Task: estimate the RPBE at r²SCAN's lattice result for B_Si–In_Si in diamond cubic Si (0 charge state, C_3v configuration) (remark: the structure may be metastable in r2SCAN; the ground state's spin is unsure).
Answer: mean distance from B to 3 Si neighbours (for the defect's B, 64-site cell, one k-point) 2.036 Å